Computed values

## Ba2CuTeO6 in C2/m, No. 12
r2SCAN+D4 results
remark: without LO-TO splitting
top optical phonon: 703 cm-1

## matlockite-type lead fluorobromide
revPBE+D3 results
bulk modulus: 45 GPa

## Li2In2GeS6 in Cc, No. 9
PBE0 results
calculated least direct gap: 3.87 eV
experimental value: band gap 3.45 eV

## scheelite SrWO4 in I41/a
PBE0 results
highest phonon at Γ with LO-TO splitting: 956 cm⁻¹

## Bi2O2Se in I4/mmm, on the r2SCAN structure
G₀W₀@r2SCAN results
calculated least direct gap: 2.12 eV

## sphalerite zinc telluride, structure relaxed with r2SCAN+rVV10
G₀W₀@r2SCAN results
calculated band gap: 2.62 eV
experimental value: band gap 2.26 eV (bulk)

## Mn2Al3Si3O11(OH)3 in P2_1/m, No. 11
vdW-DF-cx results
elastic constant C33: 272 GPa
elastic constant C44: 59.9 GPa
elastic constant C66: 86.1 GPa

## CeWO4Cl in Pc
RPBE results
energy of formation: -2.45 eV/atom